Simulation summary

The reaction Si-H* + GaMe3 → Si-GaMe2* + CH4 (ligand exchange on a hydrogen-ended surface) on H-covered Si(100)-(2×1) at 1 ML (one H per dimer atom) (in-plane supercell area 1.18 nm²) was studied in HSE06-D3(BJ)//r2SCAN+rVV10 (remark: not checked against measurements), where its reactant adsorption energy (negative if bound) equals -0.55 eV, its reaction energy ΔE, separated reactants → separated products equals -1.07 eV, its reaction energy from separated reactants to adsorbed products, before desorption equals -1.24 eV and its desorption energy of the volatile product equals 0.17 eV. Within r2SCAN, H on the P site in GaP (net charge +2, off-centre H in the optimised geometry) is found to have a distance of the hydrogen atom from its nominal lattice position of 0.65 Å. Within rev-vdW-DF2//r2SCAN+rVV10, the reaction Ga* + 3 F* + 3 CH3OH(g) → Ga vacancy + Ga(OCH3)3(g) + 3 HF(g) at a top Ga atom (originally bonded to 5 F) on 5-fold site on the GaF₃(011̄2) surface (2.01 nm² slab cell) (remark: r2SCAN+rVV10 missed its lab check on which materials etch) is found to have a ΔE_rxn per atom removed (overall reaction) of 4.46 eV. Ta on Zn's site in ZnTe (F-43m) was studied in DD-RSH-CAM, where its r_min(Ta–Zn), charge state q = -1 equals 2.66 Å, its tantalum displacement from the lattice site in the -1 charge state equals 0.42 Å, its r_min(Ta–Zn), charge state q = -2 equals 2.63 Å and its tantalum displacement from the lattice site in the -2 charge state equals 0.44 Å.